compound	system	method	remark	result
hydrogen adatom on fluorine-precovered iridium (111) (3.9 × 10¹⁴ F atoms/cm²)	supercell area of 1.03 nm²	rev-vdW-DF2	-	net QTAIM charge on the adsorbate -0.01 e; adsorption-induced work function change -0.02 eV; highest harmonic vibrational frequency of the adsorbate 2133 cm⁻¹
sinoite (disilicon dinitride oxide)	phosphorus substitutional on silicon	r2SCAN with HSE06 band edges	the host's gap may be too narrow; this method missed its lab check	E(+/-) - E_VBM 4.72 eV; E_CBM - E(+/-) 1.90 eV
(100) surface of HfF4	ligand transfer F* + BBr3 → Br* + BFBr2, which hands Br to a top Hf atom (originally bonded to 6 F), 1.52 nm² supercell	transition-state theory on rev-vdW-DF2//r2SCAN+rVV10	r2SCAN+rVV10 missed its lab check on barriers; a lower path may exist	log10 of the pseudo-first-order rate constant in s⁻¹ per free site, from the gas at 1 Torr and 150 °C 1.1; log10 of the pseudo-first-order rate constant in s⁻¹ per free site, from the gas at 1 Torr and 250 °C 0.9; log10 of the pseudo-first-order rate constant in s⁻¹ per free site, from the gas at 1 Torr and 350 °C 0.9; log10 of the rate constant (s⁻¹) from the adsorbed state at 150 °C 10.5; log10 of the rate constant (s⁻¹) from the adsorbed state at 250 °C 11.0; log10 of the rate constant (s⁻¹) from the adsorbed state at 350 °C 11.4
NH3* → NH2* + H* on Cp-precovered Rh(111) (1.3 Cp/nm²)	supercell area of 1.57 nm²	harmonic transition-state theory on rev-vdW-DF2	this method missed its lab check on clean surfaces' barriers	log10 k_fwd (s⁻¹) at 200 °C 1.2; log10 k_fwd (s⁻¹) at 300 °C 3.2; log10 k_fwd (s⁻¹) at 400 °C 4.7; log10 of the reverse rate constant in s⁻¹ at 300 °C, per site at unit coverages 3.6; log₁₀ of the reaction probability per gas-surface collision at 300 °C, without blocking by the layer -4.2
NaTaO3 perovskite	(001)-oriented film under 0% biaxial strain, Pnma phase, pseudocubic axes with a ≤ b	DFT-PBEsol	not checked against measurements	cell parameter a 3.890 angstrom; cell length b 3.890 angstrom; lattice constant c 3.889 angstrom; V/Z 58.86 Å3; mean octahedron–anion–octahedron bond angle 158.0 degrees; maximum absolute deviation of the lattice angles α, β, γ from 90° 0.6 degrees
clean RuAl(110) surface	N atom (bonded to N) of intact adsorbed N2, adsorbed at a surface density of 1.00 × 10¹⁴ per cm²	r2SCAN+rVV10	-	d_N-N 1.11 angstrom; height above the topmost non-hydrogen atom of the adsorbate-free surface 3.2 angstrom
cleavage of the SnCl2–NH2 bond in gas-phase SnCl2(NH2)	-	B2GP-PLYP-D3(BJ)//ωB97X-D3(BJ)	not checked against measurements	BDE at 0 K 1.18 eV
the gas-phase dissociative electron attachment e⁻ + SnHCl2 → SnHCl⁻ + Cl	-	r2SCAN-D4//ωB97X-D3(BJ)	not checked against measurements	thermochemical reaction threshold ΔE(0 K) 1.12 eV
amorphous HfO2 with 6.7 OH/nm²	reaction [CH3O3S]* + HfCp(NMe2)3 → NMe2* + [CH3O3S]Hf(C5H5)(NMe2)2* (HfCp(NMe2)3 = (cyclopentadienyl)tris(dimethylamido)hafnium) at a full inhibitor layer of methanesulfonic acid (bound by MeSO3H + OH* → CH3SO3* + H2O; 4.2 per nm²), surface cell area 1.19 nm²	optB88-vdW//r2SCAN+rVV10	not checked against measurements; in the adsorbed product the ligand only bridges to the surface; one patch of a glass that a learned potential made; other bonds change too	reaction energy with the products still adsorbed, referenced to the separated reactants -0.49 eV
Si4O5N2 layer on the (001) surface of silicon	Si atom (bonded to 1 O at 1.64 Å, 1 N at 1.74 Å and 2 Si at 2.37 to 2.38 Å; 1.4 Å from the defect's centre; 1.1 Å into the amorphous Si4O5N2 from the interface) at an O vacancy (charge 0; 1.3 Å into the amorphous Si4O5N2 from the interface) in a stack	HSE06 ΔSCF	atoms' shifts narrowly missed their lab check; one small model of the interface; the frozen core made Si's shifts 12% too large in test molecules	ΔEB(Si 2p) relative to the same atom in the defect-free system -0.60 eV
amorphous SiO2 with 4.1 OH/nm²	reaction O-H* + Ta(NMe2)5 → O-Ta(NMe2)4* + HNMe2 (Ta(NMe2)5 = pentakis(dimethylamido)tantalum), surface cell area 1.45 nm²	ωB97M-V//r2SCAN+rVV10	r2SCAN+rVV10 missed its lab check on barriers; a lower path may exist; one patch of a glass that a learned potential made; the slab has a lower form	energy barrier with respect to the adsorbed state 0.05 eV; apparent barrier (transition state vs. separated reactants) -1.15 eV
Si–N bond-breaking reaction of Si(NH2)3-NHSiH3 (a cluster representing silicon nitride) with HF and HCl in water	3 more waters included explicitly, 1 mol dm⁻³ etchant with its components already associated, proceeds associatively	ωB97M-V/SMD//B3LYP-D4	this method missed its lab check; the change with temperature is unreliable; probably overstates the barrier, as another protonated group would leave first; ωB97M-V's Si-N barriers are far below those from measured etch rates	largest free energy barrier at 80 °C measured from the reactants or any preceding minimum 56.0 kJ mol⁻¹; log10 of the Eyring rate constant per bond (s⁻¹) at 80 °C and 1 M preassociated etchant 4.6